We ran r2SCAN+rVV10 on a 6-atom silver cluster supported on clean CoSi₂(111) with Si-Co-Si trilayer termination (lowest in energy among the heaped or upright isomers) and found that its r_min(Ag-Ag) within the cluster is 2.76 Å, its d_min(Si_surf) is 2.54 Å, its cluster charge by Bader (QTAIM) partitioning is 0.03 e, its cluster net spin magnetic moment from Hirshfeld analysis is 0.0 μB and its energy to detach the cluster from the support with its shape held frozen (positive if bound) is 9.59 eV.